r²SCAN+rVV10 run on HfF4 adsorbed on dried amorphous SiO2, with strained, exposed Si and 1.4 free OH per nm², coverage 0.69 per nm², intact (remark: partly dissociated, with a bond stretched by over 18%; one small patch, and a learned potential made the glass; the surface is metastable, as it has a lower form; at best metastable, as a reacted form is lower in r2SCAN+rVV10) finished: surface deformation energy = 1.74 eV, E_def(adsorbate) = 2.18 eV, adsorbate-surface interaction energy relative to the deformed fragments = -6.55 eV, E_c^nl contribution to E_ads = -0.45 eV, ZPE change on adsorption = 0.06 eV, highest harmonic ν̃ of the adsorbate = 740 cm⁻¹
r²SCAN+rVV10 run on AlEt3 adsorbed on Si(111), with one CH3 on each top Si atom, molecularly adsorbed at 0.87 per nm² finished: surface deformation energy = 0.01 eV, E_def(adsorbate) = 0.02 eV, adsorbate-surface interaction energy relative to the deformed fragments = -0.62 eV, E_c^nl contribution to E_ads = -0.39 eV
r²SCAN+rVV10 run on WCp2H2 adsorbed on hydroxylated α-Al2O3(0001), with 15.3 bridging OH per nm², coverage 0.73 per nm², intact finished: surface deformation energy = 0.11 eV, E_def(adsorbate) = 0.02 eV, adsorbate-surface interaction energy relative to the deformed fragments = -1.08 eV, E_c^nl contribution to E_ads = -0.50 eV